DFT results

HSE gives TlCNS (Pbcm, no. 57) a theoretical VBM–CBM gap of 2.66 eV.
PBEsol+DMFT predicts that the (100) Rh₂LaSi₂ surface (I4/mmm, no. 139) (film 8.2 angstroms in thickness) has a largest lasting magnetic moment of any d shell in the paramagnetic regime of 0.060 μB, a largest instantaneous d-shell magnetic moment of 1.173 μB and a ratio of the quasiparticle effective mass to the band mass of 1.035.
HSE gives a (110)-oriented surface of zinc germanium nitride (ZnGeN₂) (I-42d, no. 122) (film 8.0 angstroms in thickness) an IP of 6.50 eV.
HSE gives the (010) LaO₂ surface (P-1, no. 2) (film 12.7 angstroms in thickness) a DOS within ~0.2 eV of EF of 0.505 states/eV per atom.
GGA-PBEsol predicts that the (11-20) GaAgAu₂Sc₄ surface (R-3m, no. 166) (film 9.5 angstroms in thickness) has a DOS within ~0.2 eV of EF of 0.794 states/eV per atom.
HSEsol predicts that the (10-10) SnTiScN surface (P6₃mc, no. 186) (film 13.7 angstroms in thickness) has a vacuum work function of 3.53 eV.
r²SCAN predicts that the (010) ZnHgS₂ surface (Cm, no. 8) (film 9.8 angstroms in thickness) has an electron affinity χ of 4.44 eV.
PBEsol+DMFT gives the (110) Pd₄Fe surface (I4/m, no. 87) (film 8.6 angstroms in thickness) a largest lasting magnetic moment of any d shell in the paramagnetic regime of 3.058 μB and a largest instantaneous d-shell magnetic moment of 3.155 μB.